First-principles data

PBE0 gives the complex formed by a S-for-O substitution and a Ti-for-Hf substitution in baddeleyite-type HfO2 (remark: S_O–Ti_Hf(+6) may not be converged; the host may rearrange around S_O–Ti_Hf(+6); the host may rearrange around S_O(+6); S_O(+6) may not be converged) an Eb ((S(O)–Ti(Hf))•••••• formed from S(O)•••••• + Ti(Hf)×, energy cost of separating the pair) of 1.15 eV.